{"compound": "Cs2ClBr", "space_group": "C2/m, #12", "system": "+1.6% biaxial strain in the (001) plane, other dimensions held", "method": "HSE06@PBE", "calculated band gap [eV]": 5.47}
{"compound": "CaCO3", "space_group": "Ama2, #40", "method": "HSE06@PBE", "calculated band gap [eV]": 6.71}